First-principles data

In-Ga-Zn oxide (amorphous, 2:1:1 metal atomic ratio), O atom (neighbours Zn at 1.85 Å (which has 4 O), Zn at 1.97 Å (4 O), In at 2.19 Å (5 O), Zn at 2.28 Å (5 O); 2.81 Å from the defect) at an O vacancy with one H 2.2 Å away (charge -1; as H on metal; the missing O was bonded to 1 In and 2 Ga; the metals nearest to the vacant site are Ga at 1.0 Å, Ga at 1.8 Å, In at 2.7 Å, In at 3.0 Å and Zn at 3.4 Å); LAK on r2SCAN geometries (remark: such values missed their lab check; a learned potential made the glass; metals trap two of the electrons, and in HSE06 such forms are almost never as stable as charge +1); quadrupole coupling C_Q of ¹⁷O: -2.37 MHz; field-gradient asymmetry η: 0.33
In-Ga-Zn oxide (amorphous, 3:1:1 metal atomic ratio), O atom (bonded to 3 In and 1 Zn; 3.47 Å from the defect) at interstitial H (charge +1; as a hydroxyl; nearest metals Ga at 2.4 Å, Zn at 2.4 Å, Zn at 2.7 Å, In at 3.0 Å and In at 3.2 Å); HSE06 on r2SCAN geometries (remark: such values missed their lab check; a learned potential made the glass); quadrupole coupling C_Q of ¹⁷O: -2.31 MHz
amorphous Ga-Zn-O with Ga:Zn = 1:5, O atom (of a hydroxyl; neighbours Zn at 2.01 Å (which has 4 O), Zn at 2.04 Å (4 O), Zn at 2.24 Å (5 O); H at 0.987 Å; 0.99 Å from the defect) at interstitial H (charge -1; as a hydroxyl; nearest metals Zn at 2.3 Å, Zn at 2.3 Å, Ga at 2.4 Å, Zn at 2.4 Å and Zn at 2.6 Å); LAK on r2SCAN geometries (remark: such values missed their lab check; a learned potential made the glass; it may ionize in a larger cell; metals trap two of the electrons, and in HSE06 such forms are almost never as stable as charge +1); quadrupole coupling C_Q of ¹⁷O: -4.83 MHz; field-gradient asymmetry η: 0.75
glassy Ga2O3, O atom (bonded to 3 Ga; 3.43 Å from the defect) at interstitial H (charge -1; as H on metal; nearest metals Ga at 1.5 Å, Ga at 2.5 Å, Ga at 2.8 Å, Ga at 3.2 Å and Ga at 3.4 Å); HSE06 on r2SCAN geometries (remark: such values missed their lab check; a learned potential made the glass; usually not the lowest form at this charge); quadrupole coupling C_Q of ¹⁷O: 5.50 MHz
amorphous In-Zn-O with In:Zn = 5:1, O atom (bonded to 4 In at 2.08 to 2.23 Å), pristine, quenched model 4; r2SCAN with semicore states (remark: such values missed their lab check; a learned potential made the glass); quadrupole coupling C_Q of ¹⁷O: 2.80 MHz
amorphous In-Zn-O with In:Zn = 1:1, O atom (neighbours Zn at 2.02 Å (which has 5 O), Zn at 2.05 Å (5 O), In at 2.23 Å (5 O), In at 2.31 Å (6 O); 2.51 Å from the defect) at an O vacancy with one H 2.0 Å away (charge -1; as H on metal; the missing O was bonded to 3 In and 1 Zn; the metals nearest to the vacant site are Zn at 1.5 Å, In at 2.0 Å, In at 2.3 Å, In at 2.8 Å and In at 3.0 Å); r²SCAN (remark: such values missed their lab check; a learned potential made the glass; it may ionize in a larger cell; metals trap two of the electrons, and in HSE06 such forms are almost never as stable as charge +1); quadrupole coupling C_Q of ¹⁷O: 3.56 MHz; field-gradient asymmetry η: 0.46
In-Ga-Zn oxide (amorphous, 1:3:6 metal atomic ratio), O atom (bonded to 2 In and 2 Zn at 2.03 to 2.16 Å), pristine, quenched model 6; r2SCAN with semicore states (remark: such values missed their lab check; a learned potential made the glass; the sign means little, as η is near 1); quadrupole coupling C_Q of ¹⁷O: 3.15 MHz
amorphous In-Zn oxide (In:Zn = 2:1), O atom (bonded to 1 In and 3 Zn at 2.00 to 2.09 Å), defect-free, quenched sample 7; LAK on r2SCAN geometries (remark: such values missed their lab check; a learned potential made the glass); quadrupole coupling C_Q of ¹⁷O: 4.01 MHz